DFT results

Ga5N2As3 [C2], neutral vacant N site (Va_{N}), 30-atom cell, μi = μi(pure element) by r2SCAN+D3(BJ) -> E_f 2.4 eV
LaRh2CoGa4 [R-3m], neutral Ga on the La site (Ga_{La}), 32-atom cell, μi = μi(pure element) by GGA-PBEsol -> E_f 3.2 eV
Sc2GeN [R-3m], neutral vacant Ge site (Va_{Ge}), 28-atom cell, μi = μi(pure element) by LDA (remark: doubtful: it includes the strain energy of another functional's geometry) -> E_f 2.2 eV
ZrTaV2Ge2 [P4mm], neutral Zr interstitial, 24-atom cell, from the pure elements by PET-OMAD-S (machine-learned potential) -> E_f 7.4 eV